DFT results

ωB97M-V/C-PCM//B3LYP-D4 with no outer waters and a literature proton hydration energy run on the aqueous half-reaction [Mn(HO2)2(H2O)4]⁺ + e⁻ ⇌ [Mn(HO2)2(H2O)4], ligand, in any protonation state: peroxide (remark: the same calculation in ωB97M-V/SMD missed its lab check) finished: standard reduction potential vs. SHE = 0.60 V
r2SCAN-D4/SMD//B3LYP-D4 with no outer waters run on aqueous half-reaction [VOCl2(OH)(H2O)2] + H⁺ + e⁻ ⇌ [VOCl2(H2O)3] (remark: the same calculation in ωB97M-V/SMD missed its lab check; the method's mean absolute error on like measurements is 0.26 V) finished: standard reduction potential vs. SHE = 0.71 V
ωB97M-V/SMD//B3LYP-D4 with 12 explicit outer waters run on half-cell reaction [Ti(OH)3(H2O)3]⁺ + H⁺ + e⁻ → [Ti(OH)2(H2O)4]⁺ in water (remark: the method's mean absolute error on like measurements is 0.19 V) finished: standard reduction potential vs. SHE = 0.07 V
PBE0-D3(BJ)/SMD//B3LYP-D4 with no outer waters run on aqueous half-reaction [MoCl3(OH)2(H2O)]⁻ + H⁺ + e⁻ ⇌ [MoCl3(OH)(H2O)2]⁻ (remark: the same calculation in ωB97M-V/SMD missed its lab check; the method's mean absolute error on like measurements is 0.38 V) finished: standard reduction potential vs. SHE = -0.07 V
ωB97M-V/SMD//B3LYP-D4 with 12 explicit outer waters run on aqueous half-reaction [CrO2Cl2(OH)]⁻ + H2O + 3 H⁺ + 3 e⁻ ⇌ [CrCl2(OH)2(H2O)2]⁻ (remark: the method's mean absolute error on like measurements is 0.19 V; a species often fell apart among outer waters) finished: standard reduction potential vs. SHE = 1.78 V
r2SCAN-D4/SMD//B3LYP-D4 with no outer waters and a literature proton hydration energy run on the aqueous half-reaction [Fe(NH3)2(H2O)4]³⁺ + e⁻ ⇌ [Fe(NH3)2(H2O)4]²⁺ (remark: the same calculation in ωB97M-V/SMD missed its lab check; the method's mean absolute error on like measurements is 0.26 V) finished: standard reduction potential vs. SHE = 0.92 V
PBE0-D3(BJ)/SMD//B3LYP-D4 with no outer waters and a literature proton hydration energy run on aqueous half-reaction [Ru(C2H8N2)(H2O)4]³⁺ + e⁻ ⇌ [Ru(C2H8N2)(H2O)4]²⁺, ligand, in any protonation state: ethylenediamine (remark: the same calculation in ωB97M-V/SMD missed its lab check; the method's mean absolute error on like measurements is 0.38 V) finished: standard reduction potential vs. SHE = 0.44 V
ωB97M-V/C-PCM//B3LYP-D4 with no outer waters run on electrode reaction [SbF(OH)5]⁻ + 2 H⁺ + 2 e⁻ = [SbF(OH)3]⁻ + 2 H2O in water (remark: the same calculation in ωB97M-V/SMD missed its lab check) finished: standard reduction potential vs. SHE = 0.43 V
ωB97M-V/SMD//B3LYP-D4 with no outer waters and a literature proton hydration energy run on aqueous half-reaction [Cu(CH4N2S)(H2O)5]²⁺ + e⁻ ⇌ [Cu(CH4N2S)(H2O)3]⁺ + 2 H2O, ligand, in any protonation state: thiourea (remark: this method missed its lab check; the method's mean absolute error on like measurements is 0.49 V; a structure keeps a stray imaginary mode) finished: standard reduction potential vs. SHE = 1.03 V
LC-ωPBE-D3(BJ)/SMD//B3LYP-D4 with no outer waters run on electrode reaction [SnCl(OH)4(H2O)]⁻ + 2 H⁺ + 2 e⁻ = [SnCl(OH)2]⁻ + 3 H2O in water (remark: the same calculation in ωB97M-V/SMD missed its lab check; the method's mean absolute error on like measurements is 0.44 V) finished: standard reduction potential vs. SHE = 0.25 V
ωB97M-V/SMD//B3LYP-D4 with 12 explicit outer waters run on aqueous half-reaction [NiCl3(H2O)3] + e⁻ ⇌ [NiCl3(H2O)3]⁻ (remark: the method's mean absolute error on like measurements is 0.19 V; spin-contaminated) finished: standard reduction potential vs. SHE = 2.42 V
ωB97M-V/SMD//B3LYP-D4 with 12 explicit outer waters run on the aqueous half-reaction [VOCl(H2O)4]⁺ + H⁺ + e⁻ ⇌ [VCl(OH)(H2O)4]⁺ (remark: the method's mean absolute error on like measurements is 0.19 V) finished: standard reduction potential vs. SHE = 0.79 V
r2SCAN-D4/SMD//B3LYP-D4 with 12 explicit outer waters run on aqueous half-reaction [SnF4(H2O)2] + 2 e⁻ ⇌ [SnF4]²⁻ + 2 H2O (remark: the method's mean absolute error on like measurements is 0.30 V) finished: standard reduction potential vs. SHE = -0.17 V
LC-ωPBE-D3(BJ)/SMD//B3LYP-D4 with no outer waters run on aqueous half-reaction [SnCl2(OH)2(H2O)2] + 2 H⁺ + 2 e⁻ ⇌ [SnCl2(H2O)2] + 2 H2O (remark: the same calculation in ωB97M-V/SMD missed its lab check; the method's mean absolute error on like measurements is 0.44 V) finished: standard reduction potential vs. SHE = 0.34 V
PBE0-D3(BJ)/SMD//B3LYP-D4 with no outer waters and a literature proton hydration energy run on aqueous half-reaction [Ce(H2PO4)(H2O)8]³⁺ + e⁻ ⇌ [Ce(H2PO4)(H2O)7]²⁺ + H2O, ligand, in any protonation state: phosphate (remark: the same calculation in ωB97M-V/SMD missed its lab check; the method's mean absolute error on like measurements is 0.38 V) finished: standard reduction potential vs. SHE = 2.43 V
PBE0-D3(BJ)/SMD//B3LYP-D4 with no outer waters run on aqueous half-reaction [MoOF5]²⁻ + H⁺ + e⁻ ⇌ [MoF5(OH)]²⁻ (remark: the same calculation in ωB97M-V/SMD missed its lab check; the method's mean absolute error on like measurements is 0.38 V) finished: standard reduction potential vs. SHE = -0.32 V